First-principles data

formula; symmetry; system; theory; specific surface energy [J/m2]
ordered In0.5Ga0.5P0.5Sb0.5 (11-20) surface; No. 156; 6.3 Å thick; SevenNet-0 (machine-learned potential); 0.27